DFT results

the gas-phase dissociation SnEt2Cl2⁺ → SnEtCl2⁺ + C2H5 was studied in ωB97M-V//ωB97X-D3(BJ) (remark: not checked against measurements), where its energy change on dissociation at 0 K equals 1.26 eV. Within ωB97M-V//r²SCAN+rVV10, the reaction O-H* + ZnEt2 → O-ZnEt* + C2H6 (first ligand exchange) on hydroxylated monoclinic HfO2(-111), with 2.3 terminal OH and 2.3 bridging OH per nm² (1.31 nm² cell) (remark: r2SCAN+rVV10 missed its lab check on barriers; a higher saddle may lie on the way) is found to have an energy barrier measured from the adsorbed state of 1.18 eV, an apparent activation energy (TS relative to the separated reactants) of -0.42 eV, a backward barrier from the adsorbed products of 1.40 eV and a ΔE‡_overall, largest rise from any state to a subsequent one, desorption step included of 1.18 eV. Within PBE0-D3(BJ)/SMD//B3LYP-D4 with no outer waters, the aqueous conversion of [Cu(C3H6NO2)(H2O)4]⁺ (octahedral, doublet, ligand bound by 1 amine N and 1 carboxyl O) to [Cu(C3H6NO2)(H2O)3]⁺ (square pyramidal, doublet, ligand bound by 1 amine N and 1 carboxyl O) (balanced by liquid water; ligand, in any protonation state: L-alaninate) (remark: not checked against measurements) is found to have a standard free energy change ΔG° at 25 °C of -2.1 kJ mol⁻¹. A Si atom (bonded to 3 H, and to 3 Cu of the surface) of intact adsorbed SiH3 on clean (111) surface of copper (coverage 1.14 per nm²) was studied in PBEsol ΔSCF on r²SCAN+rVV10 geometries (remark: not checked against measurements), where its Si 2p3/2 BE shift from Si with 4 bonded H neighbors in SiH4 vapor (WF of the adsorbate-free surface added) equals -2.54 eV. perovskite SrHfO3 with 1 Al for Hf and 1 Ta for Hf in 8 formula units (lowest arrangement found, stress-free, space group P-1, pseudocubic axes a ≤ b ≤ c, single domain at 0 K and fixed strain) was studied in LDA (remark: not checked against measurements), where its secant permittivity along c between ±1 MV/cm equals 37.9, its Pc(Ec = 1 MV/cm) − Pc(0) for a field along c equals 3.27 μC cm⁻² and its stored energy density at 1 MV/cm along the c axis equals 1.63 J/cm³. the reaction Mo(CH2CHCH2)Cp(CO)2* + H* → MoCp(CO)2* + CH3CHCH2* on Mo(321) was studied in harmonic transition-state theory on r²SCAN+rVV10//rev-vdW-DF2 (remark: the same calculation in rev-vdW-DF2 missed its lab check on barriers; the saddle is only one stage's, and another may be higher; a lower path, on which other bonds change too, may exist; the barrier may be far too high, as the path may not begin at the reactant's lowest pose; DFT didn't follow the whole path), where its log₁₀(k1/s⁻¹), forward step, per site with θ = 1 for each adsorbed reactant, T = 200 °C equals -11.0, its log₁₀(k1/s⁻¹), forward step, per site with θ = 1 for each adsorbed reactant, T = 300 °C equals -6.7, its log₁₀(k1/s⁻¹), forward step, per site with θ = 1 for each adsorbed reactant, T = 400 °C equals -3.6 and its log10 of the reverse rate constant in s⁻¹ at 300 °C, per site at unit coverages equals -9.2. An O atom (bonded to 3 Ga at 1.86 to 1.89 Å) in Ga2O3 in the amorphous phase (defect-free, quenched sample 4) was studied in r²SCAN with semicore states (remark: such values missed their lab check; a learned potential made the glass), where its ¹⁷O quadrupole coupling constant (C_Q) equals 5.73 MHz. Within ωB97M-V//ωB97X-D3(BJ), the gas-phase dissociation TiCp(NMe2) → TiCp + NMe2 (remark: not checked against measurements; a ground state's spin is unsure) is found to have a bond dissociation energy (BDE) at 0 K of 3.67 eV.